r2SCAN+rVV10 gives Hg2PCl2 in C2/m a ΔEf of -0.6 eV atom⁻¹.
r2SCAN+rVV10 gives tetragonal Ag2ReI6 in I4/mmm, No. 139 a density of 5.35 g/cm³, a ΔE vs. competing phases of 194 meV per atom and an atomisation energy per atom of 2.52 eV atom⁻¹.
r2SCAN+U gives trigonal VReCl6 in P31m, No. 157 a ΔEf of -1.2 eV atom⁻¹.
r2SCAN+U predicts that rhombohedral CoInGaO4 in R3m, No. 160 has a V/N of 12 Å³/atom.
DFT-r2SCAN gives cubic RaF2 in Fm-3m, No. 225 a density of 6.72 g/cm³ and an atomisation energy per atom of 5.15 eV atom⁻¹. Measurements on RaF2 (Fm-3m) find a density of 6.75 g/cm³ (C1).
DFT-PBEsol predicts that trigonal CrMnSi in P3m1, No. 156 (remark: the magnetic order is undecided) has a total magnetic moment per atom of 0.1 μB per atom.
HSEsol gives tetragonal CdAl2S4 in I-42m, No. 121 a ΔEf of -1.1 eV atom⁻¹.
r2SCAN+U gives trigonal VTcF6 in P312, No. 149 a total magnetic moment per atom of 0.0 μB per atom.
DFT-PBE gives tetragonal LiInO2 in I41/amd, No. 141 a total magnetic moment per atom of 0.0 μB per atom.
DFT-r2SCAN gives tetragonal GdAu2Ge2 in I4/mmm, No. 139 a ΔEf of -0.5 eV atom⁻¹.
DFT-r2SCAN gives orthorhombic SrCoN in Cmcm, No. 63 a total magnetic moment per atom of 0.0 μB per atom.
PBEsol+DMFT at 600 K gives hexagonal CsCoCl3 in P63/mmc, No. 194 (double counting: following, kelvin: 600) a share of the density of states projected onto magnetic ions at the poorer edge of that gap of 78 %.
G0W0@r2SCAN, before the exciton gives bridgmanite (MgSiO3) in Pnma a calculated G₀W₀ quasiparticle gap (excitonic effects neglected) of 9.53 eV.
DFT-r2SCAN predicts that tetragonal Os2VAl in P4/mmm, No. 123 has a ΔEf of -0.5 eV atom⁻¹.
DFT-r2SCAN gives jadeite-type NaAlGe2O6 a V/N of 11 Å³/atom.
DFT-r2SCAN predicts that hexagonal LiIr3 in P63/mmc, No. 194 has a density of 17.97 g/cm³, an atomisation energy per atom of 5.71 eV atom⁻¹ and a density of states at the Fermi energy of 0.90 per eV per atom.
DFT-r2SCAN predicts that tetragonal SrRh2Sb2 in P4/nmm, No. 129 (NSP calculation) has a density of 8.06 g/cm³, an atomisation energy per atom of 4.34 eV atom⁻¹ and a density of states at the Fermi energy of 0.67 per eV per atom.
HSEsol gives KAuTe2 in C2/m a density of 5.59 g/cm³ and a ΔE vs. competing phases of 7 meV per atom.
r2SCAN+rVV10 predicts that rhombohedral CsBa4Au3Sb2 in R3m, No. 160 has a V/N of 35 Å³/atom.
HSEsol gives Cs2Pd3Se4 in Fmmm a calculated smallest direct band-gap energy Eg,dir of 2.15 eV, a density of 5.83 g/cm³ and a ΔE vs. competing phases of -106 meV per atom.
r2SCAN+D4 predicts that RhSbSe in Pca21 has a density of 8.46 g/cm³ and a ΔE vs. competing phases of -135 meV per atom. Experimentally, RhSbSe (pyrite-type derivative) has a density of 8.56 g/cm³ (298 K, ordered, X-ray density).
DFT-r2SCAN gives tetragonal HfTiO4 in I41/amd, No. 141 a r2SCAN high-frequency relative permittivity of 4.62.
DFT-r2SCAN predicts that BaAlBO4 in Pna21 has a total magnetic moment per atom of 0.0 μB per atom.
r2SCAN+rVV10 gives tetragonal OsAl2 in I4/mmm, No. 139 a density of 9.85 g/cm³, a ΔE vs. competing phases of -98 meV per atom and an atomisation energy per atom of 5.97 eV atom⁻¹.